First-principles data

transition-state theory on rev-vdW-DF2//r²SCAN+rVV10 predicts that the reaction Ru(EtCp)2 → C14H17Ru* + H* (by C-H scission, on the surface's metal atoms; Ru(EtCp)2 = bis(ethylcyclopentadienyl)ruthenium) at a full inhibitor layer of butanoic acid (bound by nPrCOOH → C4H7O2* + ½ H2; 5.6 per nm²) on bare TiN(100) (1.78 nm² cell, gas at 10 Pa) (remark: not checked against measurements; from a constrained structure, not a true saddle; with estimated vibrations) has an Arrhenius activation energy E_a with the adsorbed state as initial state, T = 250 °C of 4.71 eV, a lg(k/s⁻¹) for the reaction starting from the adsorbed state, 250 °C of -31.9 and a log10 of the reaction probability per surface collision at 250 °C of -46.2.
transition-state theory on optB88-vdW//r²SCAN+rVV10 gives the reaction Hf(NMe2)4 → C8H23HfN4* + H* (by C-H scission; Hf(NMe2)4 = tetrakis(dimethylamido)hafnium) at a full inhibitor layer of benzoic acid (bound by PhCOOH → C7H5O2* + ½ H2; 2.0 per nm²) on clean W(110) surface (1.48 nm² supercell, gas pressure 10 Pa) (remark: not checked against measurements; with estimated vibrations) an Arrhenius activation energy E_a with the adsorbed state as initial state, T = 250 °C of 0.66 eV, a lg(k/s⁻¹) for the reaction starting from the adsorbed state, 250 °C of 2.1, a log10(k_−1/s⁻¹) for the reverse step at 250 °C of 4.5 and a log10 of the reaction probability per surface collision at 250 °C of -7.8.
transition-state theory on r²SCAN+rVV10 predicts that the reaction O-H* + Hf(NMe2)4 → O-Hf(NMe2)3* + HNMe2 (Hf(NMe2)4 = tetrakis(dimethylamido)hafnium) at a full inhibitor layer of FC6H4NH2 (bound by FC6H4NH2 + OH* → C6H5NF* + H2O; 3.3 per nm²), less one molecule per cell, on amorphous HfO2 surface bearing 6.7 OH groups per nm² (1.19 nm² supercell, gas pressure 10 Pa) (remark: not checked against measurements; one patch of a glass that a learned potential made; with estimated vibrations) has an Arrhenius activation energy E_a with the adsorbed state as initial state, T = 250 °C of 0.60 eV, a log10 of the prefactor of the reaction from the adsorbed state in s⁻¹ at 250 °C of 9.1, a lg(k/s⁻¹) for the reaction starting from the adsorbed state, 250 °C of 3.3, a log10(k_−1/s⁻¹) for the reverse step at 250 °C of 6.1 and a log10 of the reaction probability per surface collision at 250 °C of -5.4.
transition-state theory on optB88-vdW//r²SCAN+rVV10 gives the reaction Ru(C6H6)(chd) → C12H13Ru* + H* (by C-H scission; Ru(C6H6)(chd) = (benzene)(1,3-cyclohexadiene)ruthenium) at a full inhibitor layer of aniline (bound by aniline → C6H6N* + ½ H2; 5.4 per nm²) on clean Cu(111) surface (1.48 nm² supercell, gas pressure 10 Pa) (remark: not checked against measurements; a surface atom is drawn up, over an unknown barrier; from a constrained structure, not a true saddle; with estimated vibrations) an Arrhenius activation energy E_a with the adsorbed state as initial state, T = 250 °C of 2.95 eV, a lg(k/s⁻¹) for the reaction starting from the adsorbed state, 250 °C of -14.9 and a log10 of the reaction probability per surface collision at 250 °C of -28.0.